DFT results

## Al$_2$ZnAu$_4$Ag (R$\bar{3}$m)
r2SCAN results
orbital-resolved DOS at E$_F$ for Ag 4d (eV⁻¹ per Ag atom): 0.046
orbital-resolved DOS at E$_F$ for Au 5d (eV⁻¹ per Au atom): 0.063
orbital-resolved DOS at E$_F$ for Zn 3d (eV⁻¹ per Zn atom): 0.006
orbital-resolved DOS at E$_F$ for Al 3p (eV⁻¹ per Al atom): 0.32

## Ga$_2$IrTi$_3$ (C2/c)
r2SCAN results
orbital-resolved DOS at E$_F$ for Ti 3d (eV⁻¹ per Ti atom): 1.08
orbital-resolved DOS at E$_F$ for Ir 5d (eV⁻¹ per Ir atom): 0.43
orbital-resolved DOS at E$_F$ for Ga 4s (eV⁻¹ per Ga atom): 0.022
orbital-resolved DOS at E$_F$ for Ga 4p (eV⁻¹ per Ga atom): 0.15

## In$_2$PdLa$_5$ (Pbam)
r2SCAN results
orbital-resolved DOS at E$_F$ for La 5d (eV⁻¹ per La atom): 0.98
orbital-resolved DOS at E$_F$ for La 4f (eV⁻¹ per La atom): 0.11
orbital-resolved DOS at E$_F$ for Pd 4d (eV⁻¹ per Pd atom): 0.21
orbital-resolved DOS at E$_F$ for In 5s (eV⁻¹ per In atom): 0.035
orbital-resolved DOS at E$_F$ for In 5p (eV⁻¹ per In atom): 0.59

## Cd$_3$RbCs$_4$F$_{12}$ (Im$\bar{3}$m)
r2SCAN results
orbital-resolved DOS at E$_F$ for Cd 4d (eV⁻¹ per Cd atom): 0.33
orbital-resolved DOS at E$_F$ for F 2p (eV⁻¹ per F atom): 0.30

## Al$_4$Hf$_2$C$_5$ (R$\bar{3}$m)
r2SCAN results
orbital-resolved DOS at E$_F$ for Hf 5d (eV⁻¹ per Hf atom): 0.16
orbital-resolved DOS at E$_F$ for Al 3p (eV⁻¹ per Al atom): 0.014
orbital-resolved DOS at E$_F$ for C 2p (eV⁻¹ per C atom): 0.25

## RhTaP (Pnma)
r2SCAN results
orbital-resolved DOS at E$_F$ for Ta 5d (eV⁻¹ per Ta atom): 0.87
orbital-resolved DOS at E$_F$ for Rh 4d (eV⁻¹ per Rh atom): 0.54
orbital-resolved DOS at E$_F$ for P 3p (eV⁻¹ per P atom): 0.17

## BiFe2PaO8 (I-4m2)
r²SCAN+U results
orbital-resolved DOS at E$_F$ for Bi 6s (eV⁻¹ per Bi atom): 0.057
orbital-resolved DOS at E$_F$ for Bi 6p (eV⁻¹ per Bi atom): 0.001
orbital-resolved DOS at E$_F$ for Fe 3d (eV⁻¹ per Fe atom): 0.048
orbital-resolved DOS at E$_F$ for Pa 6d (eV⁻¹ per Pa atom): 0.007
orbital-resolved DOS at E$_F$ for Pa 5f (eV⁻¹ per Pa atom): 0.072
orbital-resolved DOS at E$_F$ for O 2p (eV⁻¹ per O atom): 0.064

## Ba$_2$Sb (I4/mmm)
r²SCAN+rVV10 results
orbital-resolved DOS at E$_F$ for Ba 5d (eV⁻¹ per Ba atom): 0.56
orbital-resolved DOS at E$_F$ for Sb 5s (eV⁻¹ per Sb atom): 0.007
orbital-resolved DOS at E$_F$ for Sb 5p (eV⁻¹ per Sb atom): 0.043

## AlZnIr$_2$Mn$_2$Ti$_2$ (P$\bar{4}$m2)
r2SCAN results
orbital-resolved DOS at E$_F$ for Ti 3d (eV⁻¹ per Ti atom): 0.99
orbital-resolved DOS at E$_F$ for Mn 3d (eV⁻¹ per Mn atom): 0.88
orbital-resolved DOS at E$_F$ for Ir 5d (eV⁻¹ per Ir atom): 0.34
orbital-resolved DOS at E$_F$ for Zn 3d (eV⁻¹ per Zn atom): 0.011
orbital-resolved DOS at E$_F$ for Al 3p (eV⁻¹ per Al atom): 0.30

## Ga$_2$Cu$_2$YLa (P$\bar{3}$m1)
r2SCAN results
orbital-resolved DOS at E$_F$ for La 5d (eV⁻¹ per La atom): 0.90
orbital-resolved DOS at E$_F$ for La 4f (eV⁻¹ per La atom): 0.094
orbital-resolved DOS at E$_F$ for Y 4d (eV⁻¹ per Y atom): 0.61
orbital-resolved DOS at E$_F$ for Cu 3d (eV⁻¹ per Cu atom): 0.14
orbital-resolved DOS at E$_F$ for Ga 4s (eV⁻¹ per Ga atom): 0.015
orbital-resolved DOS at E$_F$ for Ga 4p (eV⁻¹ per Ga atom): 0.70

## Ca$_5$Sr$_6$ (Immm)
r2SCAN results
orbital-resolved DOS at E$_F$ for Sr 4d (eV⁻¹ per Sr atom): 0.91
orbital-resolved DOS at E$_F$ for Ca 3d (eV⁻¹ per Ca atom): 0.69

## B2 RuV
r2SCAN results
orbital-resolved DOS at E$_F$ for V 3d (eV⁻¹ per V atom): 1.29
orbital-resolved DOS at E$_F$ for Ru 4d (eV⁻¹ per Ru atom): 0.58